First-principles data

crystal & space group & method & calculated energy band gap [eV] \\
\hline
PbBeF4 & P21/m & HSE06 & 6.59 \\
Ba2AcBiO6 & I4/m & HSE06 & 3.58 \\
BaGeS3 & P21/c & HSE06 & 2.62 \\
HfIr & I-43m & r2SCAN & 0.00 \\